Q: What does DD-PBE0 on HSE06 geometries give for a Ga-site vacancy adjacent to O substituting for N in hexagonal gallium mononitride (charge -1, spin 1/2, about C1 symmetry, nucleus: Ga with 4 N at 1.92 to 1.95 Å, 1.93 Å from the atom with the most spin) (remark: the isotropic part lacks core polarization)?
A: The isotropic ⁶⁹Ga hyperfine coupling a is -91.8 MHz and the axial ⁶⁹Ga hyperfine coupling b (A∥ = a + 2b) is 3.39 MHz.

Q: What does HSE06 give for a Ga-site vacancy in beta-gallia (C2/m, no. 12) (charge +2, spin 3/2, on the Ga site with 4 O at a mean 1.84 Å, about C1 symmetry, nucleus: Ga with 6 O at 1.85 to 2.22 Å, part of the defect, 3.5 Å from the atom with the most spin) (remark: a lower, rearranged state exists; the state is in doubt; the ground state is unsure; the isotropic part lacks core polarization)?
A: The isotropic ⁶⁹Ga hyperfine coupling a is -39.6 MHz and the axial ⁶⁹Ga hyperfine coupling b (A∥ = a + 2b) is -0.88 MHz.

Task: estimate the HSE06 result for Se substituting for O in indium gallium zinc oxide (P2/m, no. 10) (Ga and Zn ordered in rows, charge +3, spin 1/2, on the O site with 1 Ga and 3 In at a mean 2.15 Å, about C1 symmetry, nucleus: Ga with 4 O at 1.81 to 1.93 Å and 1 Se at 2.63 Å, 2.63 Å from the atom with the most spin) (remark: this charge is never the stable one; the isotropic part lacks core polarization).
Answer: isotropic ⁶⁹Ga hyperfine coupling a -28.1 MHz and axial ⁶⁹Ga hyperfine coupling b (A∥ = a + 2b) 2.68 MHz